Computed values

[rev-vdW-DF2] single Pd dopant replacing a host atom 1.8 Å under the Cu(100) surface: height of Pd above the clean surface's top atoms = -1.70 Å, displacement of Pd from the lattice site = 0.06 Å, distance from Pd to the nearest Cu = 2.57 Å, Bader charge of Pd = -0.37 e, largest displacement of a host atom = 0.09 Å